Calculated properties

1. orthorhombic HfVSn2O8 [Immm, no. 71]: HISS volume 11.4 Å³ per atom
2. tetragonal Cu2HgSnTe4 [I-42m, no. 121], Re dopant on a Hg site (ReHg), 1 in 4: r2SCAN meta-GGA substitution energy E_sub 2.87 eV
3. Cs3Rb2CuSb2 [R-3m]: Hartree-Fock computed largest E_g near the Fermi energy 6.703 eV, computed highest occupied to lowest unoccupied eigenvalue gap 6.703 eV
4. tetragonal Ti4NbC4 [I4/m, no. 87], N dopant on a C site (NC), 1 in 16: r2SCAN+D3(BJ) DOS near E_F (about ±0.4 eV) 0.361 states/eV per atom
5. trigonal Ba2TiMnSe6 [P-3m1, no. 164], (10-10) surface plane, 12.0 Å film: SevenNet-0 (machine-learned potential) (remark: not the ground state) surface energy γ 0.17 J m-2
6. trigonal Au3Ag5In4 [P3m1, no. 156], neutral Ag-on-In antisite defect (AgIn) (site 2 of 4), 48-atom cell: DFT (PBEsol) DOS near E_F (about ±0.4 eV) 0.290 states/eV per atom
7. Rh3Si [I4/mcm], (101) surface, 4.3 Å film: HSEsol computed E_g 0.00 eV
8. tetragonal Fr2LiYAt6 [I4/mmm, no. 139], Br dopant on an At site (BrAt), 1 in 18: HSE06 hybrid DFT (remark: doubtful) substitution energy E_sub -0.48 eV
9. tetragonal Ca2YAg [P4mm, no. 99], neutral Ag monovacancy (VAg), 32-atom cell: MS-B86bl DOS near E_F (about ±0.4 eV) 1.072 states/eV per atom
10. tetragonal K2NaCdF6 [I4/m, no. 87], neutral F monovacancy (VF) (4-fold site), 30-atom cell, from the pure elements: r2SCAN meta-GGA E_f 0.58 eV
11. rhombohedral ordered Hf0.875Ti0.125C [R-3m, no. 166], W dopant on a Hf site (WHf) (site 2 of 4), 1 in 21: r2SCAN meta-GGA lattice parameter along the a axis 3.249 Å, c-axis lattice parameter 63.48 Å, average bond length at the dopant site (6 nearest neighbors) 2.229 Å, lattice volume change on a per-atom basis -0.953 %
12. monoclinic TiNbO4 [Cm, no. 8], neutral O monovacancy (VO) (site 8 of 9), 36-atom cell: r2SCAN+rVV10 DOS near E_F (about ±0.4 eV) 0.327 states/eV per atom
13. BaIn3Bi2 [C2/m], (110) surface, 15.9 Å film: DFT (PBEsol) ⟨d_NN⟩ 3.099 Å, film thickness t from the outermost nuclear positions 14.87 Å, shortest interatomic distance d_min 2.919 Å
14. In3Al2As4Sb [Imm2], (010) surface, 8.5 Å film: r2SCAN+SOC (remark: doubtful: it includes the strain energy of another functional's geometry) surface energy γ 0.62 J m-2
15. Sc3RhPt3 [R-3], Zr substituting for Sc, 16.7% Zr: HSE06 hybrid DFT DOS near E_F (about ±0.4 eV) 0.397 states/eV per atom
16. FeRh4 [I4/mmm], Ni substituting for Fe, 1 in 5: DFT (PBEsol) (remark: not the ground state) DOS near E_F (about ±0.4 eV) 1.327 states/eV per atom, spin polarization near the Fermi level 2.13 %, M_tot per cell 11.36 μ_B, maximum spin magnetic moment on a single atom 2.564 μ_B